Simulation summary

Crystal  Space group  Theory  Result
Ca3Pt8Y  R3m  r²SCAN  average Bader volume of Ca 12.7 Å³; average Bader volume of Y 14.9 Å³; average Bader volume of Pt 21.4 Å³
Co2FeTi8  C2/m  r²SCAN  average Bader volume of Ti 12.4 Å³; average Bader volume of Fe 24.2 Å³; average Bader volume of Co 20.9 Å³